Within DFT-r2SCAN, monoclinic KOTl (C2/m) ([100] axis strained by +1.6%, remaining dimensions unchanged) is found to have an orientationally averaged effective hole mass (harmonic average) of 1.582 mₑ, an E(ε) − E(0) of 0.378 meV atom⁻¹ and a uniaxial tensile stress (negative in compression) of 0.533 GPa. Ca2CoNi3 (C2/m) (+3.6% uniaxial strain along [010]) was studied in DFT-PBEsol, where its calculated band gap equals 0.00 eV. When unstrained SZn (8H, P63mc) is measured, the band gap is 3.83 eV. Within DSH, 8H-SZn (biaxially strained by +2.4% in the (11-20) plane) is found to have a calculated band gap of 3.53 eV. Within PET-OMat-S (machine-learned potential), trigonal C2Se2SnTi3 (P3m1) is found to have an elastic constant C11 of 197.9 GPa, an elastic constant C12 of 52.36 GPa, an elastic constant C13 of 28.25 GPa, an elastic constant C33 of 63.66 GPa and an elastic constant C44 of -11.28 GPa. Y2Li2In (P4/mbm) (on the lattice of Y2Cu2In) was studied in DFT-PBEsol, where its average nearest-neighbor distance ⟨d_NN⟩ equals 2.747 Å and its mean first-shell distance at the Li site equals 2.637 Å. tetragonal AgGePd2 (P4/mmm) (in the Pd2AgSn lattice) was studied in DFT-PBEsol, where its N(E) within ~0.2 eV of E_F equals 0.692 states/eV per atom and its mean Fermi speed equals 4.194 10⁵ m/s. Within SevenNet-0 (machine-learned potential), rhombohedral InScSe2 (R-3m) is found to have a bulk modulus of 38 GPa. orthorhombic AgBaSe3Y (Cmcm) (biaxially strained by +1% in the (001) plane) was studied in DFT-PBEsol, where its E(ε) − E(0) equals 1.467 meV atom⁻¹ and its mean in-plane stress (negative in compression) equals 1.020 GPa. When PbTe (Fm-3m) is measured, the refractive index is 5.5 (infrared, over 3.5-40 um). hexagonal PbTe (P63/mmc) was studied in PBEsol0, where its photon energy at which the absorption coefficient reaches 10 μm⁻¹ equals 2.257 eV, its spectral reflectance at 589 nm equals 46.44 %, its real refractive index (589 nm) equals 5.273, its k at 589 nm equals 0.172, its real refractive index (193 nm) equals 0.694 and its k at 193 nm equals 2.237. tetragonal FeSc2Si2 (P4/mbm) was studied in DFT-r2SCAN, where its calculated band gap equals 0.00 eV. Within r²SCAN+D3(BJ)-ATM, monoclinic C13H10N4O5 (C2) (biaxially strained by +3% in the (010) plane) is found to have an electron band mass of 3.93 mₑ. CuMo8 (I4/mmm) (+0.5% uniaxial strain along [110]) was studied in DFT-HSE06, where its N(E) within ~0.2 eV of E_F equals 0.581 states/eV per atom, its E(ε) − E(0) equals 0.209 meV atom⁻¹ and its uniaxial tensile stress (negative in compression) equals 0.881 GPa. SnV2S6 (C2/m) (no spin) was studied in r²SCAN+D3(BJ), where its lattice parameter along the a axis equals 11.79 Å, its lattice parameter b equals 3.349 Å, its cell length c equals 9.843 Å, its D_calc equals 3.944 g cm⁻³ and its average nearest-neighbor distance ⟨d_NN⟩ equals 2.372 Å. As measured, unstrained Al4CO4 (orthorhombic) has a refractive index of 1.985 (at 589 nm, least principal value). Within DFT-r2SCAN, Al4CO4 (Cmc21) (+0.5% uniaxial strain along [100]) is found to have a photon energy at which the absorption coefficient reaches 10 μm⁻¹ of 5.657 eV, a spectral reflectance at 589 nm of 8.357 %, a real refractive index (589 nm) of 1.813, a k at 589 nm of 0.000, a real refractive index (193 nm) of 2.273 and a k at 193 nm of 0.406. As measured, B6Ca (Pm-3m) has a Young's modulus of 451 GPa (B6Ca type). Within PET-OMat-S (machine-learned potential), cubic B6Ca (Pm-3m) is found to have a Voigt–Reuss–Hill shear modulus of 79.67 GPa, a polycrystalline Young's modulus (Hill) of 199.4 GPa, an elastic constant C11 of 402.8 GPa, an elastic constant C12 of -0.51 GPa, an elastic constant C44 of 37.80 GPa and a Voigt-Reuss-Hill Poisson ratio ν_VRH of 0.252. Within MN15-L, FeMn3Ni3 (R3m) is found to have a N(E) within ~0.2 eV of E_F of 1.437 states/eV per atom.